Within DD-PBE0 on HSE06 geometries, the C_i defect in monoclinic HfO2 (P2_1/c) (charge -1, spin 1/2, about C1 symmetry, nucleus: O with 4 Hf at 2.12 to 2.32 Å, 2.64 Å from the atom with the most spin) (remark: this charge is never the stable one; the sign means little, as η is near 1) is found to have an electric quadrupole interaction constant eQV_zz/h of O-17 of 0.51 MHz.

Within r2SCAN on HSE06 geometries, the Ge_Si-O_i associate in α-quartz SiO2 (P3_221) (charge +1, spin 1/2, about C1 symmetry, nucleus: O with 1 Si at 1.64 Å and 1 Ge at 1.70 Å, 2.63 Å from the atom with the most spin) is found to have an electric quadrupole interaction constant eQV_zz/h of O-17 of -6.91 MHz and a Voronoi atomic spin population ρ of 0.034 electrons.